When rhombohedral Li₃Ni₃TeO₈ (R3̄m) (-0.8% biaxial strain parallel to (0001)) is calculated with DFT (PBEsol), the out-of-plane strain ε⊥ for the (0001) orientation is 0.429 %.